Calculated properties

trigonal Hf2Sn2O in P-3m1 / hybrid DFT (HSE06) / density of states within about 0.2 eV of the Fermi level: 0.396 states/eV per atom
orthorhombic InAl3P2As2 in Amm2 / hybrid DFT (HSE06) / calculated smallest direct gap: 1.939 eV
cubic ZrV4W in F-43m, at 6 GPa / HISS / volume: 14.5 Å³/atom
chalcopyrite AgAlS2 in I-42d / PBE0 / calculated band gap: 3.85 eV; vs observed: band gap = 3.13 eV (chalcopyrite)
monoclinic YLu2F3Br6 in C2/m, -0.5% uniaxial strain along [001] / rVV10 (remark: without LO-TO splitting) / top optical phonon: 509 cm-1
orthorhombic NiGa in Cmcm / HISS / density of states within about 0.2 eV of the Fermi level: 0.219 states/eV per atom / mean Fermi velocity: 10.82 10⁵ m/s
monoclinic Sr4P2ClBr in P2/m / GAM / energy of formation: -1.32 eV/atom
cubic MgTiAuLi in F-43m / DFT (r2SCAN) / mean electron mass: 0.94 m_e
rhombohedral In3Al2P3As2 in R3m, at 3 GPa / DFT (r2SCAN) (remark: without LO-TO splitting) / top optical phonon: 458 cm-1
orthorhombic Cs2CdSeS in Ima2 / MACE-MPA-0 (machine-learned potential) / volume: 38.0 Å³/atom
monoclinic InBiSe in P21/m / rVV10 / volume: 33.8 Å³/atom
tetragonal ordered Cd0.25Zn0.75O in P-4m2 / PET-OMat-S+D3(BJ) (machine-learned potential) / lowest optical phonon at the zone centre (negative if imaginary): 61.93 cm⁻¹ / mean lattice thermal conductivity at 300 K: 14.90 W/(m K) / lattice thermal conductivity across the c axis at 300 K: 18.22 W/(m K) / lattice thermal conductivity along the c axis at 300 K: 8.275 W/(m K) / mean lattice thermal conductivity at 300 K with a single isotope of each element: 15.93 W/(m K)
Nb6RhPt in Pm-3 / DFT (PBEsol) / volume: 16.7 Å³/atom
CaCdMgSi2 in I-4m2 / MS-PBEl / calculated band gap: 0.00 eV
rhombohedral AgYTe2 in R3m / HSE06+D3(BJ) / calculated band gap: 1.20 eV
orthorhombic ordered Ge0.5Si2.5C in Pmm2, +3.6% uniaxial strain along [100] / r2SCAN+SOC / density of states within about 0.2 eV of the Fermi level: 0.041 states/eV per atom / energy relative to the unstrained cell: 13.02 meV/atom / uniaxial stress, positive in tension: 7.599 GPa